First-principles data

PET-MAD-S 1.6 (machine-learned potential) gives orthorhombic Zr2SrBaO6 in No. 44 (uniaxial strain ε = +2% along [100]) a strain energy of 3.944 meV/atom and a uniaxial stress σ (positive in tension) of 4.378 GPa.
SevenNet-0 (machine-learned potential) gives rhombohedral Pd5Co in No. 155 (under biaxial strain of -2% in the (0001) plane) a strain energy of 11.36 meV/atom and a mean in-plane normal stress in the tension-positive convention of -6.463 GPa.
PET-OMat-S (machine-learned potential) gives hexagonal AuHf4GeC2 in No. 187 ((0001) biaxial strain, ε∥ = +3%, ε⊥ = 0) a strain energy of 29.61 meV/atom and a mean in-plane normal stress in the tension-positive convention of 9.119 GPa.
PET-OMAD-S (machine-learned potential) gives monoclinic Zn3Au2Sc2 in No. 12 (under biaxial strain of -1.2% in the (100) plane) a strain energy of 2.149 meV/atom and a mean in-plane normal stress in the tension-positive convention of -1.704 GPa.